Q: What does r²SCAN+rVV10 give for ZrGeTe (P4/nmm)?
A: The net moment is 0.00 μB per atom.

Q: What does full matrix elements in PBEsol, on HSE06's bands give for cobalt sulfoantimonide (CoSbS) (#198)?
A: The electron mobility from full matrix elements is 47 cm²/(V s) and the hole mobility from full matrix elements is 320 cm²/(V s).

Q: What does r²SCAN give for Zr2NiSi (#11)?
A: The phonon-limited resistivity at 300 K along the best direction in r2SCAN is 41.72 μΩ cm.

Task: estimate the r²SCAN result for BaAu3Bi3 (#59).
Answer: net moment 0.00 μB per atom

Q: What does GW (G0W0 from r²SCAN) give for alpha-NaAlO2 (R-3m)?
A: The calculated band gap is 8.52 eV.

Task: estimate the r²SCAN result for Ti4TaN4 (#87).
Answer: density 7.44 g/cm³, cohesive energy 6.79 eV/atom and states at Fermi level 0.40 per eV per atom

Q: What does PBEsol+DMFT at 600 K with no U on the anions, paramagnetic, at long wavelengths give for Ho2Mn2O7 (#227)?
A: The long-wave refractive index by DMFT is 2.599.

Task: estimate the r²SCAN+rVV10 result for InZrS2 (#164).
Answer: density 4.93 g/cm³, energy above competing phases 36 meV/atom, cohesive energy 5.00 eV/atom and states at Fermi level 0.40 per eV per atom

Task: estimate the PBEsol result for Zr5Sb3S (#193).
Answer: shear modulus 66 GPa and Young's modulus 169 GPa

Q: What does r²SCANh give for strontium zirconium trioxide (SrZrO3) (#62)?
A: The energy of formation is -3.61 eV per atom.
When it is measured, the formation enthalpy is -422.6 kcal/mol (298 K).

Q: What does the Boltzmann equation for a metal (r²SCAN, scaled by Ziman's formula, with PBEsol's spin-orbit correction) give for Rh3Sn2 (#164)?
A: The phonon-limited resistivity at 77 K by Ziman's formula in r2SCAN, with any correction for spin-orbit coupling is 1.39 μΩ cm.

Task: estimate the r²SCAN+rVV10 result for As4O5Cl2 (322) (#14) (remark: perhaps lowered by a distortion).
Answer: surface energy 0.21 J/m²

Task: estimate the vdW-DF-cx result for dizirconium carbide (Zr2C) (#166).
Answer: net moment 0.00 μB per atom

Q: What does ensemble Monte Carlo (on r²SCAN's valleys corrected by HSE06) give for thortveitite (scandium pyrosilicate)?
A: The fall of the electrons' velocity between the field of its maximum and twice that field is 6 %, the maximum drift velocity of electrons is 0.69 10⁷ cm/s, the field at which electrons reach 90% of their maximum velocity is 1200 kV/cm, the electron mobility along the field by Monte Carlo is 23 cm²/(V s), the mean energy of electrons at 300 kV/cm is 0.060 eV and the mean velocity of electrons over their first 50 nm at 300 kV/cm is 0.39 10⁷ cm/s.

Q: What does r²SCAN give for GeTe (Pnma)?
A: The electron-phonon coupling λ with 0.05 holes per atom in r2SCAN is 0.524, the logarithmic mean energy of the phonons that couple with 0.05 holes per atom in r2SCAN is 6.2 meV, the superconducting temperature by anisotropic theory with 0.05 holes per atom in r2SCAN is 1.0 K and the superconducting temperature with 0.05 holes per atom in r2SCAN is 0.9 K.
Measurements on GeTe (R3m) find a superconducting temperature of 0.3 K (1.5e+21 carriers per cm³, p-type, Ge-deficient).

Q: What does r²SCAN give for NaSrZrSbO6 (#216)?
A: The density is 5.31 g/cm³, the energy above competing phases is 7 meV/atom and the cohesive energy is 5.50 eV/atom.

Q: What does HSE06 give for La3Si6N11 (#100)?
A: The calculated least direct gap is 4.35 eV, the calculated band gap with spin-orbit coupling is 4.35 eV, the density is 4.89 g/cm³ and the energy above competing phases is -35 meV/atom.

Task: estimate the G0W0 from r²SCAN result for CaHf3N4 (#166) (start: r²SCAN).
Answer: lifetime of electrons at 2 eV by G0W0 6.3 fs, inelastic mean free path of electrons at 2 eV by G0W0 4.3 nm, lifetime of holes at 2 eV by G0W0 4.8 fs, inelastic mean free path of holes at 2 eV by G0W0 2.8 nm and inelastic mean free path of electrons at 5 eV by G0W0 0.8 nm

Task: estimate the r²SCAN result for GaSn2Bi (#160).
Answer: bulk modulus 42 GPa

Task: estimate the AMSET (on r²SCAN's bands) result for Ba2GeTe2Se2 (#11).
Answer: mobility of electrons in the photodiode 14.0 cm²/(V s) and mobility of holes in the photodiode 19.9 cm²/(V s)

Task: estimate the HSE06 result for Cu2ZnSnTe2S2 (C2).
Answer: calculated least direct gap 0.92 eV, calculated band gap with spin-orbit coupling 0.81 eV, density 5.40 g/cm³ and energy above competing phases 45 meV/atom

Task: estimate the r²SCAN+rVV10 result for InAlSeS2 (#169).
Answer: net moment 0.00 μB per atom

Task: estimate the HSE06 result for CaBe2N2 (#140).
Answer: calculated band gap 3.71 eV

Q: What does r²SCAN give for SrSc2Se4 (#227)?
A: The density is 4.04 g/cm³, the energy above competing phases is 142 meV/atom and the cohesive energy is 4.81 eV/atom.